Simulation summary

Compound & Space group & System & Method & Remark & Result \\
\hline
V5MoSi2 & P-4m2 & - & HSE06 & - & density of electronic states g(E) within roughly 0.4 eV on either side of the Fermi level 0.805 states/eV per atom \\
4H-elemental silver & P6_3/mmc & substitutional As dopant (AsAg) (site 2 of 2), 1 out of 36 & r²SCAN & - & density of electronic states g(E) within roughly 0.4 eV on either side of the Fermi level 0.269 states/eV per atom \\
Nb2W2CN3 & P3m1 & substitutional Ti impurity at the Nb site (TiNb) (site 1 of 4), Ti doping level: 25% & LDA & - & density of electronic states g(E) within roughly 0.4 eV on either side of the Fermi level 0.246 states/eV per atom \\
CaYCu2Ge2(11-20) slab & P-3m1 & 6.3 Å thin film & r²SCAN & - & γ_surf 1.4 J/m² \\
Ni3Fe(100) slab & P4/nmm & 6.1 Å thin film & PBEsol & - & net magnetization 1.2 Bohr magnetons per atom \\
NaCl-type gallium(III) phosphide & - & neutral P antisite on the Ga site (PGa), Ga-rich limit, 32-atom supercell & PBEsol & - & E_form 0.4 eV \\
roterbärite (CuPdBiSe3) & - & (001) facet, 6.7 Å thin film & PET-OMat-S+D3(BJ) (machine-learned potential) & - & γ_surf 0.5 J/m² \\
ordered Mg0.5Hg0.5I(11-20) slab & R-3m & 12.3 Å thin film & optPBE-vdW & - & E_vac − E_VBM 5.2 eV \\
ordered Zr0.5Ti0.5Se2 & P2/m & substitutional Ta impurity at the Ti site (TaTi), 1 out of 4 & rVV10 & - & density of electronic states g(E) within roughly 0.4 eV on either side of the Fermi level 0.387 states/eV per atom \\
Cr2FeRhN & P4/mmm & neutral Fe vacancy (VFe), supercell of 30 atoms & PBEsol & doubtful & density of electronic states g(E) within roughly 0.4 eV on either side of the Fermi level 1.079 states/eV per atom; spin polarisation in the vicinity of the Fermi level -3.07 %; total magnetization of the cell 2.134 Bohr magnetons; maximum local spin moment 1.471 Bohr magnetons \\
Ga6AlP6As & R3m & substitutional In impurity at the Ga site (InGa) (site 3 of 6), 1 out of 18 & r²SCAN & - & cell length a 3.894 Å; cell parameter along the c axis 66.77 Å; average distance from the dopant site to its 4 nearest neighbors 2.533 Å; change in cell volume per atom 1.173 % \\
KAg2VO4 & I-42m & - & r²SCAN & - & mean atomic volume 15 Å^3/atom \\